First-principles data

compound, system, method, remark, ferroelectric switching barrier [meV per formula unit], E_reversed − E_initial (dopants fixed in place) [meV per formula unit], half the switched polarization along c [μC cm⁻²]
wurtzite-type Al0.67Sc0.33N doped with calcium on 2.08% of the cation sites and oxygen on 2.08% of the anion sites, "cell relaxed to zero stress, single Al31Sc16CaN47O SQS, all units switched together via the layered hexagonal phase", r2SCAN+rVV10, not checked against measurements, 84.9, 6.6, 107.0
wurtzite AlN with In on 33.3% of the cation sites, "(0001) film at -3% biaxial strain, one quasi-random Al32In16N48 cell, uniform polarization reversal through the layered hexagonal structure", r2SCAN, not checked against measurements, 671.5, -0.2, 139.3